Calculated properties

- clean Ru(0001) surface, hexamethyldisilazane adsorbed, in-plane cell area 1.01 nm²: transition-state theory on rev-vdW-DF2//r²SCAN+rVV10 (remark: this method missed its lab check on desorption) Arrhenius E_des for intact molecular desorption at 250 °C 0.73 eV, log10(k_des/s⁻¹) for molecular desorption at 150 °C 8.8, log10(k_des/s⁻¹) for molecular desorption at 250 °C 10.5, log10(k_des/s⁻¹) for molecular desorption at 350 °C 11.6, log10(k_des/s⁻¹) for molecular desorption at 450 °C 12.4
- clean Mo(110) surface, MoO2Cl2 adsorbed on a full inhibitor layer of butyl(dimethylamino)dimethylsilane (bound by SiMe2(nBu)(NMe2) → SiC8H20N* + ½ H2; 2.0 per nm²), in-plane cell area 1.54 nm²: transition-state theory on optB88-vdW//r²SCAN+rVV10 (remark: not checked against measurements; the adsorbed precursor is ionized, so this holds only at about one per cell; with estimated vibrations) Arrhenius E_des for intact molecular desorption at 400 °C 1.06 eV, log10(k_des/s⁻¹) for molecular desorption at 250 °C 6.2, log10(k_des/s⁻¹) for molecular desorption at 400 °C 8.5, log10(k_des/s⁻¹) for molecular desorption at 550 °C 9.9
- native copper oxide modeled as Cu2O(100) with 5.6 bridging OH nm⁻², tetrakis(tert-butoxo)hafnium adsorbed, in-plane cell area 1.43 nm²: transition-state theory on r²SCAN+rVV10 (remark: not checked against measurements; crowded by its periodic images; includes a rearrangement of the surface) Arrhenius E_des for intact molecular desorption at 250 °C 1.38 eV, log10 of the prefactor of molecular desorption in s⁻¹ at 250 °C 23.1, log10(k_des/s⁻¹) for molecular desorption at 150 °C 6.6, log10(k_des/s⁻¹) for molecular desorption at 250 °C 9.8, log10(k_des/s⁻¹) for molecular desorption at 350 °C 11.9
- amorphous SiO2 with 4.1 OH/nm², tricarbonyl(cycloheptatriene)molybdenum adsorbed on a full inhibitor layer of (dimethylamino)trimethylsilane (bound by SiMe3(NMe2) + H* → SiC3H9* + C2H7N; 2.8 per nm²), less one molecule per cell,, in-plane cell area 1.45 nm²: transition-state theory on HSE06-D3(BJ)//r²SCAN+rVV10 (remark: not checked against measurements; one patch of a glass that a learned potential made; the slab has a lower form; with estimated vibrations) Arrhenius E_des for intact molecular desorption at 250 °C 0.72 eV, log10(k_des/s⁻¹) for molecular desorption at 150 °C 9.3, log10(k_des/s⁻¹) for molecular desorption at 250 °C 11.0, log10(k_des/s⁻¹) for molecular desorption at 350 °C 12.1